Calculated properties

Calculations on an O atom (bonded to 2 In and 1 Ga; 3.27 Å from the defect) at an O vacancy (charge +2; the missing O was bonded to 3 In and 1 Ga; nearest metals In at 2.1 Å, Ga at 2.4 Å, In at 2.5 Å, In at 2.7 Å and Ga at 3.3 Å) in a-InGaO (In:Ga = 3:1) with LAK on r2SCAN geometries (remark: such values missed their lab check; a learned potential made the glass) yield a ¹⁷O quadrupole coupling C_Q (eQV_zz/h) of 3.37 MHz.
With LAK on r2SCAN geometries, we obtain for a Ga atom (bonded to 5 O at 1.87 to 1.98 Å) (the higher in coupling of 2 such) in a-InGaO (In:Ga = 1:2) (quenched structure 7, no defects) (remark: such values missed their lab check; a learned potential made the glass) a nuclear quadrupole coupling constant C_Q of ⁷¹Ga of 12.5 MHz.